Task: estimate the r2SCAN result for B4 Ca1 Sc1 (space group P6/mmm).
Answer: average interband dielectric loss factor ε″ over the 800–2500 nm band 13

Q: What does r2SCAN give for Al1 Sn2 Y2 (space group Immm)?
A: The average interband dielectric loss factor ε″ over the 800–2500 nm band is 21.

Q: What does r2SCAN+rVV10 give for Sn4AsSe3 (space group I4/mmm)?
A: The average interband dielectric loss factor ε″ over the 800–2500 nm band is 24.

Q: What does r2SCAN give for Al2 Ba2 Si2 Sr1 (space group Immm)?
A: The average interband dielectric loss factor ε″ over the 800–2500 nm band is 11.

Q: What does r2SCAN give for Ga1 S1 Zr1 (space group P4/nmm)?
A: The average interband dielectric loss factor ε″ over the 800–2500 nm band is 13.

Q: What does r2SCAN give for Ba2 Cu1 Pd2 (space group C2/c)?
A: The average interband dielectric loss factor ε″ over the 800–2500 nm band is 25.

Q: What does r2SCAN give for Hg1 Pd5 Se1 (space group P4/mmm)?
A: The average interband dielectric loss factor ε″ over the 800–2500 nm band is 50.

Task: estimate the r2SCAN result for CaPt2ZnGa (space group I-4m2).
Answer: average interband dielectric loss factor ε″ over the 800–2500 nm band 28